Calculated properties

At the r²SCAN+U level, F6SrU in No. 225 shows a ΔE_f of -4.0 eV/atom.
At the r2SCAN meta-GGA level, Al24Pt9Sc4 in No. 2 shows a ΔE_f of -0.9 eV/atom.
According to r2SCAN meta-GGA, Cu2AuZn2 in P4/mbm has a ΔE_f of -0.1 eV/atom.
According to r²SCAN+rVV10, Ag2Cl8HfK in No. 2 has a ΔE_f of -1.5 eV/atom.
According to r2SCAN meta-GGA, BaSn2Zn2 in No. 129 has a ΔE_f of -0.5 eV/atom.
According to r2SCAN meta-GGA, AuGa5Mg6 in No. 65 has a ΔE_f of -0.2 eV/atom.
According to r2SCAN meta-GGA, AuGaPd in No. 189 has a ΔE_f of -0.4 eV/atom.
At the r2SCAN meta-GGA level, K4NpO2(SO4)2Cl in P2/c shows a ΔE_f of -2.3 eV/atom.
At the r²SCAN+U level, MgO12W4 in No. 1 shows a ΔE_f of -2.2 eV/atom.
At the r2SCAN meta-GGA level, Au5Cs3O2Rb4 in No. 71 shows a ΔE_f of -0.7 eV/atom.
At the r2SCAN meta-GGA level, Bi2FeHf6 in No. 189 shows a ΔE_f of -0.2 eV/atom.
At the r2SCAN meta-GGA level, AgBa4Ga3 in No. 25 shows a ΔE_f of -0.4 eV/atom.
According to r²SCAN+rVV10, Hg2K2SeTe2 in No. 12 has a ΔE_f of -0.7 eV/atom.
At the r²SCAN+rVV10 level, CeK2Te4Y in No. 10 shows a ΔE_f of -1.7 eV/atom.
According to r2SCAN meta-GGA, Ta2Cu3Ge in P63/mmc has a ΔE_f of -0.1 eV/atom.
At the r2SCAN meta-GGA level, Al3Ni6Si in No. 11 shows a ΔE_f of -0.5 eV/atom.
According to r2SCAN meta-GGA, Fe6Pd5Rh in No. 71 has a ΔE_f of -0.1 eV/atom.
At the r²SCAN+rVV10 level, C10H16Ag2Br4N4 in No. 14 shows a ΔE_f of -0.2 eV/atom.
At the r2SCAN meta-GGA level, As4Ca3Co4 in No. 217 shows a ΔE_f of -0.7 eV/atom.
At the r2SCAN meta-GGA level, AsCuGeTi in No. 129 shows a ΔE_f of -0.5 eV/atom.
At the r²SCAN+rVV10 level, Cl4ScTl in No. 13 shows a ΔE_f of -2.1 eV/atom.
According to r2SCAN meta-GGA, BiMg8Pd2 in No. 12 has a ΔE_f of -0.3 eV/atom.
At the r2SCAN meta-GGA level, VCr2B4 in Immm shows a ΔE_f of -0.6 eV/atom.
According to r2SCAN meta-GGA, CMgN2 in No. 122 has a ΔE_f of -0.7 eV/atom. When CMgN2 (R-3m) is measured, the formation enthalpy is -61 kcal/mol, or -0.661 eV/atom (298 K).